First-principles data

formula, case, theory, remark, result
"InGaZnO4 (amorphous, low density, 5.24 g/cm³)", "O atom (bonded to 1 Ga and 2 Zn; 3.05 Å from the defect) at interstitial H (charge -1; as a hydroxyl; nearest metals Zn at 2.5 Å, In at 2.7 Å, Zn at 2.7 Å, Ga at 3.0 Å and Zn at 3.2 Å)", r2SCAN, "not checked against measurements; a learned potential made the glass; metals trap two of the electrons, and in HSE06 such forms are almost never as stable as charge +1; includes a lasting rearrangement of the glass; without the cell's charged background, about 0.2 eV higher per unit of positive charge; with the core hole its sign may differ", initial-state O 1s binding-energy shift (relative to its element's mean in the defect-free film) -0.34 eV; initial-state O 1s binding-energy shift (relative to the same atom without the defect) -0.38 eV
amorphous In-Ga-Zn oxide (In:Ga:Zn = 3:1:2), "O atom (bonded to 2 In, 1 Ga and 1 Zn; 3.33 Å from the defect) at an O vacancy (charge +2; the missing O was bonded to 1 In, 1 Ga and 2 Zn; nearest metals Zn at 2.6 Å, Zn at 2.9 Å, Ga at 3.1 Å, In at 3.1 Å and In at 3.4 Å)", r2SCAN, "not checked against measurements; a learned potential made the glass; includes a lasting rearrangement of the glass; without the cell's charged background, about 0.2 eV higher per unit of positive charge; with the core hole its sign may differ", initial-state O 1s binding-energy shift (relative to its element's mean in the defect-free film) 0.21 eV; initial-state O 1s binding-energy shift (relative to the same atom without the defect) -0.03 eV
amorphous InGaZnO_x (In/Ga/Zn molar ratio 2/1/3), "O atom (bonded to 1 In, 1 Ga and 2 Zn; 2.82 Å from the defect) at interstitial H (charge +1; as a hydroxyl; nearest metals Zn at 2.5 Å, Zn at 2.5 Å, In at 2.7 Å, Zn at 2.7 Å and In at 3.0 Å)", r2SCAN, "not checked against measurements; a learned potential made the glass; without the cell's charged background, about 0.2 eV higher per unit of positive charge; with the core hole its sign may differ", initial-state O 1s binding-energy shift (relative to its element's mean in the defect-free film) 0.52 eV; initial-state O 1s binding-energy shift (relative to the same atom without the defect) 0.04 eV
amorphous ternary oxide containing indium and zinc in a mole ratio of 1 to 5, "O atom (bonded to 1 In and 3 Zn; 3.02 Å from the defect) at interstitial H (charge +1; as a hydroxyl; nearest metals Zn at 2.5 Å, Zn at 2.5 Å, Zn at 2.6 Å, Zn at 2.7 Å and Zn at 2.8 Å)", r2SCAN, "not checked against measurements; a learned potential made the glass; includes a lasting rearrangement of the glass; without the cell's charged background, about 0.2 eV higher per unit of positive charge; with the core hole its sign may differ", initial-state O 1s binding-energy shift (relative to its element's mean in the defect-free film) 0.12 eV; initial-state O 1s binding-energy shift (relative to the same atom without the defect) 0.04 eV
amorphous InGaZnO_x (In/Ga/Zn molar ratio 2/1/2), "O atom (bonded to 2 In and 2 Zn; 2.88 Å from the defect) at an O vacancy holding two H (charge +2; as one H on metal and a hydroxyl; the missing O was bonded to 3 In and 1 Ga; nearest metals Ga at 1.8 Å, In at 2.3 Å, In at 2.5 Å, In at 2.5 Å and Ga at 3.6 Å)", r2SCAN, "not checked against measurements; a learned potential made the glass; without the cell's charged background, about 0.2 eV higher per unit of positive charge; with the core hole its sign may differ", initial-state O 1s binding-energy shift (relative to its element's mean in the defect-free film) 0.22 eV; initial-state O 1s binding-energy shift (relative to the same atom without the defect) 0.07 eV
Ga2O3 (amorphous), "O atom (bonded to 3 Ga; 3.79 Å from the defect) (the higher in shift of 2 such) at interstitial H (charge -1; as H on metal; nearest metals Ga at 1.6 Å, Ga at 2.0 Å, Ga at 2.7 Å, Ga at 2.8 Å and Ga at 3.2 Å)", r2SCAN, "not checked against measurements; a learned potential made the glass; usually not the lowest form at this charge; without the cell's charged background, about 0.2 eV higher per unit of positive charge; with the core hole its sign may differ", initial-state O 1s binding-energy shift (relative to its element's mean in the defect-free film) 0.22 eV; initial-state O 1s binding-energy shift (relative to the same atom without the defect) -0.03 eV
amorphous In-Ga-Zn oxide (In:Ga:Zn = 1:1:2), "O atom (bonded to 2 In and 1 Zn; 2.66 Å from the defect) at interstitial H (charge -1; as H on metal; nearest metals Zn at 1.7 Å, In at 1.9 Å, Zn at 2.3 Å, Zn at 2.9 Å and Ga at 3.1 Å)", r2SCAN, "not checked against measurements; a learned potential made the glass; usually not the lowest form at this charge; includes a lasting rearrangement of the glass; without the cell's charged background, about 0.2 eV higher per unit of positive charge; with the core hole its sign may differ", initial-state O 1s binding-energy shift (relative to its element's mean in the defect-free film) -0.35 eV; initial-state O 1s binding-energy shift (relative to the same atom without the defect) -0.41 eV
amorphous In-Ga-Zn oxide (In:Ga:Zn = 1:2:1), "O atom (bonded to 2 In, 1 Ga and 1 Zn; 3.77 Å from the defect) at interstitial H (charge +1; as a hydroxyl; nearest metals In at 2.7 Å, Ga at 2.9 Å, In at 2.9 Å, Ga at 3.2 Å and Ga at 3.3 Å)", r2SCAN, "not checked against measurements; a learned potential made the glass; includes a lasting rearrangement of the glass; without the cell's charged background, about 0.2 eV higher per unit of positive charge; with the core hole its sign may differ", initial-state O 1s binding-energy shift (relative to its element's mean in the defect-free film) -0.12 eV; initial-state O 1s binding-energy shift (relative to the same atom without the defect) -0.52 eV
amorphous InGaZnO_x (In/Ga/Zn molar ratio 3/2/1), "O atom (bonded to 3 In and 1 Ga; to 2 In and 1 Ga without the defect; 2.51 Å from the defect) at interstitial H (charge -1; as H on metal; nearest metals In at 1.9 Å, In at 2.0 Å, Ga at 2.8 Å, Ga at 3.0 Å and In at 3.5 Å)", r2SCAN, "not checked against measurements; a learned potential made the glass; the structure isn't a minimum in HSE06; usually not the lowest form at this charge; without the cell's charged background, about 0.2 eV higher per unit of positive charge; with the core hole its sign may differ", initial-state O 1s binding-energy shift (relative to its element's mean in the defect-free film) 0.22 eV; initial-state O 1s binding-energy shift (relative to the same atom without the defect) 0.03 eV
amorphous ternary oxide containing gallium and zinc in a mole ratio of 1 to 5, "O atom (neighbours Zn at 1.92 Å (which has 4 O), Zn at 1.95 Å (4 O), Zn at 1.96 Å (4 O), Zn at 2.10 Å (3 O); 2.55 Å from the defect) at interstitial H (charge -1; as H on metal; nearest metals Zn at 1.7 Å, Zn at 2.0 Å, Zn at 2.2 Å, Zn at 3.0 Å and Ga at 3.2 Å)", r2SCAN, "not checked against measurements; a learned potential made the glass; usually not the lowest form at this charge; without the cell's charged background, about 0.2 eV higher per unit of positive charge; with the core hole its sign may differ", initial-state O 1s binding-energy shift (relative to its element's mean in the defect-free film) -0.37 eV; initial-state O 1s binding-energy shift (relative to the same atom without the defect) -0.69 eV
amorphous ternary oxide containing indium and zinc in a mole ratio of 1 to 3, "O atom (bonded to 2 In and 2 Zn; 3.07 Å from the defect) at an O vacancy holding two H (charge +2; as one H on metal and a hydroxyl; the missing O was bonded to 1 In and 3 Zn; nearest metals Zn at 2.0 Å, Zn at 2.3 Å, Zn at 2.4 Å, In at 2.4 Å and Zn at 3.2 Å)", r2SCAN, "not checked against measurements; a learned potential made the glass; without the cell's charged background, about 0.2 eV higher per unit of positive charge; with the core hole its sign may differ", initial-state O 1s binding-energy shift (relative to its element's mean in the defect-free film) 0.29 eV; initial-state O 1s binding-energy shift (relative to the same atom without the defect) 0.21 eV
amorphous InGaZnO_x (In/Ga/Zn molar ratio 1/1/4), "O atom (bonded to 3 In and 1 Zn; 3.50 Å from the defect) at interstitial H (charge -1; as H on metal; nearest metals Zn at 1.7 Å, In at 2.0 Å, Zn at 2.4 Å, Zn at 3.1 Å and Ga at 3.3 Å)", r2SCAN, "not checked against measurements; a learned potential made the glass; usually not the lowest form at this charge; without the cell's charged background, about 0.2 eV higher per unit of positive charge; with the core hole its sign may differ", initial-state O 1s binding-energy shift (relative to its element's mean in the defect-free film) -0.31 eV; initial-state O 1s binding-energy shift (relative to the same atom without the defect) -0.01 eV
In2O3 (amorphous), "O atom (bonded to 3 In; to 4 In without the defect; 1.48 Å from the defect) at an O vacancy (charge +2; the missing O was bonded to 4 In; nearest metals In at 2.2 Å, In at 2.3 Å, In at 2.3 Å, In at 2.7 Å and In at 3.6 Å)", r2SCAN, "not checked against measurements; a learned potential made the glass; includes a lasting rearrangement of the glass; without the cell's charged background, about 0.2 eV higher per unit of positive charge; with the core hole its sign may differ", initial-state O 1s binding-energy shift (relative to its element's mean in the defect-free film) 0.26 eV; initial-state O 1s binding-energy shift (relative to the same atom without the defect) 0.04 eV
amorphous In-Ga-Zn oxide (In:Ga:Zn = 10:1:1), "O atom (of a hydroxyl; neighbours In at 2.11 Å (which has 6 O), In at 2.14 Å (6 O); H at 0.983 Å; 0.98 Å from the defect) at interstitial H (charge -1; as a hydroxyl; nearest metals In at 2.6 Å, Ga at 2.7 Å, In at 2.7 Å, In at 3.1 Å and Zn at 3.2 Å)", r2SCAN, "not checked against measurements; a learned potential made the glass; metals trap two of the electrons, and in HSE06 such forms are almost never as stable as charge +1; includes a lasting rearrangement of the glass; without the cell's charged background, about 0.2 eV higher per unit of positive charge; with the core hole its sign may differ", initial-state O 1s binding-energy shift (relative to its element's mean in the defect-free film) 1.03 eV; initial-state O 1s binding-energy shift (relative to the same atom without the defect) 1.26 eV
amorphous In-Ga-Zn oxide (In:Ga:Zn = 3:1:1), "O atom (bonded to 1 In, 1 Ga and 2 Zn; 2.74 Å from the defect) at interstitial H (charge -1; as H on metal; nearest metals In at 1.9 Å, In at 1.9 Å, Ga at 2.7 Å, Zn at 3.0 Å and Zn at 3.0 Å)", r2SCAN, "not checked against measurements; a learned potential made the glass; usually not the lowest form at this charge; includes a lasting rearrangement of the glass; without the cell's charged background, about 0.2 eV higher per unit of positive charge; with the core hole its sign may differ", initial-state O 1s binding-energy shift (relative to its element's mean in the defect-free film) -0.10 eV; initial-state O 1s binding-energy shift (relative to the same atom without the defect) -0.03 eV
amorphous ternary oxide containing indium and gallium in a mole ratio of 1 to 1, "O atom (neighbours Ga at 1.83 Å (which has 5 O), In at 2.05 Å (5 O), In at 2.12 Å (5 O)), undefected host, quenched structure no. 4", r2SCAN, not checked against measurements; a learned potential made the glass, initial-state O 1s binding-energy shift (relative to its element's mean in the defect-free film) -0.43 eV
amorphous InGaZnO_x (In/Ga/Zn molar ratio 4/2/3), "O atom (bonded to 1 In, 1 Ga and 2 Zn; to 2 In and 2 Zn without the defect; 2.65 Å from the defect) at an O vacancy (charge +2; the missing O was bonded to 1 In, 1 Ga and 1 Zn; nearest metals Zn at 2.2 Å, In at 2.2 Å, Ga at 2.3 Å, Zn at 3.3 Å and In at 3.4 Å)", r2SCAN, "not checked against measurements; a learned potential made the glass; without the cell's charged background, about 0.2 eV higher per unit of positive charge; with the core hole its sign may differ", initial-state O 1s binding-energy shift (relative to its element's mean in the defect-free film) 0.76 eV; initial-state O 1s binding-energy shift (relative to the same atom without the defect) 0.71 eV
amorphous InGaZnO_x (In/Ga/Zn molar ratio 1/3/2), "O atom (bonded to 2 Ga and 1 Zn; 2.84 Å from the defect) at an O vacancy holding two H (charge 0; as two H on metals; the missing O was bonded to 2 Ga and 1 Zn; nearest metals Ga at 1.9 Å, Ga at 2.0 Å, Zn at 2.2 Å, Ga at 3.1 Å and Ga at 3.2 Å)", r2SCAN, not checked against measurements; a learned potential made the glass; with the core hole its sign may differ, initial-state O 1s binding-energy shift (relative to its element's mean in the defect-free film) -0.21 eV; initial-state O 1s binding-energy shift (relative to the same atom without the defect) -0.27 eV
amorphous InGaZnO_x (In/Ga/Zn molar ratio 5/1/6), "O atom (bonded to 2 In and 2 Zn; to 3 In and 1 Zn without the defect; 2.99 Å from the defect) at an O vacancy holding two H (charge +2; as one H on metal and a hydroxyl; the missing O was bonded to 1 In and 3 Zn; nearest metals Zn at 1.8 Å, In at 2.0 Å, Zn at 2.4 Å, Zn at 2.4 Å and In at 3.6 Å)", r2SCAN, "not checked against measurements; a learned potential made the glass; includes a lasting rearrangement of the glass; without the cell's charged background, about 0.2 eV higher per unit of positive charge; with the core hole its sign may differ", initial-state O 1s binding-energy shift (relative to its element's mean in the defect-free film) 0.01 eV; initial-state O 1s binding-energy shift (relative to the same atom without the defect) 0.46 eV
amorphous InGaZnO_x (In/Ga/Zn molar ratio 1/3/6), "O atom (bonded to 1 In, 1 Ga and 2 Zn; 2.72 Å from the defect) at an O vacancy (charge 0; the missing O was bonded to 1 In, 1 Ga and 2 Zn; nearest metals Ga at 1.7 Å, Zn at 1.7 Å, Zn at 1.9 Å, In at 2.8 Å and Ga at 3.5 Å)", r2SCAN, not checked against measurements; a learned potential made the glass; with the core hole its sign may differ, initial-state O 1s binding-energy shift (relative to its element's mean in the defect-free film) 0.18 eV; initial-state O 1s binding-energy shift (relative to the same atom without the defect) 0.18 eV
amorphous InGaZnO_x (In/Ga/Zn molar ratio 2/1/1), "O atom (neighbours Zn at 1.90 Å (which has 4 O), Zn at 1.96 Å (4 O), Zn at 1.97 Å (3 O), In at 2.19 Å (6 O); H at 2.14 Å; 2.02 Å from the defect) at an O vacancy holding one H (charge -1; as H on metal; the missing O was bonded to 1 Ga and 2 Zn; nearest metals Zn at 1.6 Å, Ga at 1.6 Å, Zn at 2.2 Å, Zn at 2.6 Å and In at 3.3 Å)", r2SCAN, "not checked against measurements; a learned potential made the glass; the structure isn't a minimum in HSE06; it may ionize in a larger cell; metals trap two of the electrons, and in HSE06 such forms are almost never as stable as charge +1; without the cell's charged background, about 0.2 eV higher per unit of positive charge; with the core hole its sign may differ", initial-state O 1s binding-energy shift (relative to its element's mean in the defect-free film) -0.42 eV; initial-state O 1s binding-energy shift (relative to the same atom without the defect) -0.47 eV
amorphous InGaZnO_x (In/Ga/Zn molar ratio 5/1/3), "O atom (bonded to 4 In; 2.70 Å from the defect) at interstitial H (charge +1; as a hydroxyl; nearest metals Zn at 2.2 Å, Ga at 2.4 Å, In at 2.5 Å, In at 2.8 Å and In at 2.9 Å)", r2SCAN, "not checked against measurements; a learned potential made the glass; without the cell's charged background, about 0.2 eV higher per unit of positive charge; with the core hole its sign may differ", initial-state O 1s binding-energy shift (relative to its element's mean in the defect-free film) 0.18 eV; initial-state O 1s binding-energy shift (relative to the same atom without the defect) -0.06 eV
amorphous ternary oxide containing indium and gallium in a mole ratio of 3 to 1, "O atom (bonded to 2 In and 1 Ga; 3.00 Å from the defect) at an O vacancy holding one H (charge -1; as H on metal; the missing O was bonded to 1 In and 2 Ga; nearest metals Ga at 1.8 Å, In at 2.0 Å, Ga at 2.7 Å, Ga at 3.0 Å and Ga at 3.5 Å)", r2SCAN, "not checked against measurements; a learned potential made the glass; it may ionize in a larger cell; metals trap two of the electrons, and in HSE06 such forms are almost never as stable as charge +1; without the cell's charged background, about 0.2 eV higher per unit of positive charge; with the core hole its sign may differ", initial-state O 1s binding-energy shift (relative to its element's mean in the defect-free film) -0.12 eV; initial-state O 1s binding-energy shift (relative to the same atom without the defect) 0.12 eV